{"formula": "NbPdB (010) surface", "sg": "Cmcm, No. 63", "xc": "RPA, on RPBE's structures", "CO adsorption energy (RPA) [eV]": -0.82}
{"formula": "AgCuHgSiSe4", "sg": "I-4, No. 82", "xc": "r²SCAN+rVV10", "mean atomic volume [Å^3/atom]": 23.7}
{"formula": "CaIrSi2 (001) surface", "sg": "Cmcm, No. 63", "xc": "r2SCAN", "surface energy [J m-2]": 1.27}
{"formula": "Li16Ta15NbO48 (021) surface", "sg": "Cm, No. 8", "xc": "r2SCAN", "remark": "perhaps lowered by a distortion", "surface energy [J m-2]": 0.80}
{"formula": "KMgBi", "sg": "P4/nmm, No. 129", "case": "v_Mg[0]", "xc": "r2SCAN", "change in total cell magnetization due to one vacancy [μ_B]": 0.00}
{"formula": "KCu7P16", "sg": "P1, No. 1", "xc": "r2SCAN", "magnetization M [Bohr magnetons per atom]": 0.00}
{"formula": "Au7CdAl2", "sg": "P21", "xc": "r2SCAN", "elastic shear modulus [GPa]": 26, "Young's modulus E [GPa]": 72}
{"formula": "CdGaON", "sg": "Pca2_1, No. 29", "xc": "r2SCAN", "enthalpy of formation [eV atom⁻¹]": -0.92}